Q: What does DD-PBE0 on HSE06 geometries give for Cu on Si's site in alpha-quartz SiO2 (P3221) (charge -1, spin 1, about C2 symmetry, nucleus: Cu with 4 O at 1.81 to 1.82 Å, part of the defect and with the most spin) (remark: transition-metal guests' couplings missed their lab check; much of the isotropic part may be the PAW potential's error; the orbital term is left out, and may be large)?
A: The A_iso(⁶³Cu) is -301 MHz.